DFT results

compound & symmetry & system & theory & remark & result \\
\hline
HfZrTi$_2$Ge$_2$Si$_6$ & C2 & - & DFT (LDA) & - & density of states N(E) averaged over approximately E$_F$ ± 0.4 eV 0.368 states/eV per atom \\
GST124 & R3m & 2D sheet, 1 ML & DFT (LDA) & doubtful & ionization potential 5.41 eV \\
Mo2Re & Fmmm & (100) surface, 4.7 Å film & DFT (LDA) & - & density of states N(E) averaged over approximately E$_F$ ± 0.2 eV 1.383 states/eV per atom \\
thorium ruthenium boride (ThRu$_2$B$_2$) & Fddd & - & DFT (r2SCAN) & - & density of states N(E) averaged over approximately E$_F$ ± 0.2 eV 0.285 states/eV per atom \\